Computed values

According to r2SCAN+rVV10 with PBEsol's Born charges and ε∞, Sn-doped anatase TiO<sub>2</sub> (1 Sn replacing Ti per 8 f.u.) (epitaxial (001) film at 0% misfit strain, P-42m symmetry, undistorted anatase axes with a ≤ b, single-domain state at 0 K, strain held fixed) (remark: this method missed its lab check) has a permittivity between fields of ±1 MV/cm (normal to the film) of 23.8, a polarization induced by 1 MV/cm (normal to the film) of 2.02 μC/cm² and an energy density stored at 1 MV/cm (normal to the film) of 1.01 J/cm³.

At the r2SCAN+rVV10 with PBEsol's Born charges and ε∞ level, a (110) superlattice composed of the perovskites SrTiO<sub>3</sub> and LaAlO<sub>3</sub> (1 and 1 cation planes in turn, stress-free, space group Pmma, pseudocubic axes a ≤ b, single domain at 0 K and fixed strain) (remark: this method missed its lab check; omits the quantum motion that keeps real SrTiO3 non-polar) shows a permittivity between fields of ±1 MV/cm (normal to the layers) of 49.0, a polarization induced by 1 MV/cm (normal to the layers) of 4.25 μC/cm² and an energy density stored at 1 MV/cm (normal to the layers) of 2.13 J/cm³.